With hybrid DFT (HSE06), we obtain for tetragonal AuRhCu2 in P4/mmm (remark: doubtful: it relaxed to a cell whose proportions differ from the given one's by over 8%) a K_0 of 168 GPa.

Calculations on monoclinic ordered KI0.5Br1.5 in C2/m with PET-OMAD-S (machine-learned potential) yield a K_0 of 9 GPa.